Calculated properties

When an adsorbed H atom on the mixed Al–Ir termination of IrAl(110) in the presence of preadsorbed I (4.9 atoms nm⁻²) (1.02 nm² cell) is calculated with r2SCAN+rVV10//rev-vdW-DF2 (remark: the same calculation in rev-vdW-DF2 missed its lab check on clean surfaces), the formation energy (against H2(g)) is -0.35 eV and the change in adsorption energy from the clean surface (positive if weaker) is 0.39 eV.
We ran LAK on r2SCAN geometries on an O atom (bonded to 1 In and 2 Ga; 3.44 Å from the defect) at an O vacancy holding one H (charge -1; as H on metal; the missing O was bonded to 3 Ga; nearest metals Ga at 1.7 Å, Ga at 1.7 Å, Ga at 1.7 Å, Ga at 3.5 Å and Ga at 3.7 Å) in amorphous In-Ga-Zn oxide (In:Ga:Zn = 1:4:1) (remark: such values missed their lab check; a learned potential made the glass; metals trap two of the electrons, and in HSE06 such forms are almost never as stable as charge +1) and found that its quadrupole coupling C_Q of ¹⁷O is 4.84 MHz.
We ran HSE06-D3(BJ)//r2SCAN+rVV10 on the etch step (*Ge)GeCl3 → *GeCl + GeCl2(g) (GeCl2 leaving; once the site has reacted with 2 HCl) on Ge(100)-(2×1), with one H on each dimer atom (1.28 nm² cell) (remark: r2SCAN+rVV10 missed its lab check on barriers; may include the relief of strain in an etched pit) and found that its reverse barrier (from the adsorbed products) is 0.32 eV.
When a C atom (in C4F5; bonded to 2 C and F; C-C 1.33 to 1.43 Å, C-F 1.36 Å) of reacted hexafluorobutadiene (split into F (on Hf) and C4F5 (on O)) on hydroxylated monoclinic HfO₂(1̄11) slab carrying 2.3 terminal OH groups, 2.3 bridging OH groups and 2.3 H₂O molecules per square nanometer of surface (coverage 0.76 per nm²) is calculated with r2SCAN on r2SCAN+rVV10 geometries (remark: other products may be lower), the Bader charge of C (ground state) is 0.82 e, the Bader charge of C (with the core hole, counting its charge) is -0.57 e and the adsorbate's gain of Bader electrons with the core hole (which overstates the charge transfer) is 0.17.
When the reaction Zr(CH3COO)* + 3 F* → Zr vacancy + ZrF3(CH3COO)(g) at a top Zr atom (originally bonded to 6 F) on β-ZrF4(100) (1.54 nm² cell) is calculated with RPBE//r2SCAN+rVV10 (remark: not checked against measurements), the desorption energy of the etch product is 0.77 eV.
We ran DFT (r2SCAN) on In₂O₃ (Ia-3) at a substitutional S doping level of 1.9×10²¹/cm³ (4.17% of O positions) (periodic array of neutral dopants, at the undoped r2SCAN lattice, no spin-orbit coupling) (remark: not checked against measurements) and found that its shift of the valence band edge on doping (aligned at the host's cores) is 0.014 eV, its spectral weight kept by the valence band edge is 94 %, its share of the valence band edge on S is 8.8 %, its shift of the conduction band edge on doping (aligned at the host's cores) is 0.179 eV, its spectral weight kept by the conduction band edge is 95 % and its share of the conduction band edge on S is 2.5 %.
When a Li–Li defect pair (Li_Ga–Li_Ga) in β-gallium(III) oxide (charge -1, spin 1/2, on the Ga site with 4 O at a mean 1.84 Å and the Ga site with 4 O at a mean 1.84 Å, about C2 symmetry, nucleus: Ga with 4 O at 1.83 to 1.86 Å, 1.84 Å from the atom with the most spin, mean of 2 alike) is calculated with r2SCAN on HSE06 geometries, the quadrupole coupling eQVzz/h of ⁶⁹Ga is -14.3 MHz and the net spin on the atom (in its Voronoi cell) is -0.004 electrons.
We ran LAK on r2SCAN geometries on O-substituted GaAlAs₂ (P-4m2, 1.56% of As atoms replaced, dopant density 3.4×10²⁰ cm⁻³) (ordered alloy, periodic array of neutral dopants, at the undoped r2SCAN lattice, site symmetry mm2, no spin-orbit coupling) (remark: not checked against measurements; another form is close in energy, and other methods may prefer it) and found that its energy of the conduction valley at Γ relative to the band edge (undoped host) is 0.144 eV, its change on doping in the energy of the conduction valley at Γ relative to the band edge is -0.024 eV, its energy of the conduction valley at 0.94 of the way from Γ to M relative to the band edge (undoped host) is 0.248 eV and its change on doping in the energy of the conduction valley at 0.94 of the way from Γ to M relative to the band edge is -0.014 eV.